GdIr4Zn in Cmmm by DFT-r2SCAN => shear modulus 69 GPa, Young's modulus 187 GPa
YRu3B2 in P6/mmm, no spin by DFT-r2SCAN => shear modulus 112 GPa, Young's modulus 289 GPa
Zr6Rh2Pd in I4/mcm by DFT-r2SCAN => shear modulus 13.1 GPa, Young's modulus 38.1 GPa
CsBaBiSnTe5 in Cmc21 by r2SCAN+rVV10 => shear modulus 9 GPa, Young's modulus 23 GPa
LuPdGe2 in Immm by DFT-r2SCAN => shear modulus 40.4 GPa, Young's modulus 108 GPa
LaBC5 in I41md by DFT-r2SCAN => shear modulus 112 GPa, Young's modulus 286 GPa
LaRh2SnSi in P4/nmm by DFT-r2SCAN => shear modulus 48 GPa, Young's modulus 129 GPa
B2 ScMg in Pm-3m by DFT-r2SCAN => shear modulus 27 GPa, Young's modulus 70 GPa
Na3ScCl6 in P21/c by DFT-PBE => shear modulus 10.1 GPa, Young's modulus 26 GPa
Ga3IrSe3 in Pmn21 by r2SCAN+rVV10 => shear modulus 47 GPa, Young's modulus 119 GPa
KCoNiAs2 in I-4m2 by DFT-r2SCAN => shear modulus 28 GPa, Young's modulus 68 GPa
Th(SO4)(SeO4) in I-4m2 by DFT-r2SCAN => shear modulus 27 GPa, Young's modulus 73 GPa
ScNi2Zn3 in P6/mmm by DFT-r2SCAN => shear modulus 38 GPa, Young's modulus 103 GPa
Ti3Mo3Ge2C in P-62m by DFT-r2SCAN => shear modulus 110 GPa, Young's modulus 279 GPa
AgAsCl in P-3m1 by r2SCAN+rVV10 => shear modulus 12.6 GPa, Young's modulus 33.1 GPa
EuTaWO6 in P4mm by DFT-r2SCAN => shear modulus 91 GPa, Young's modulus 239 GPa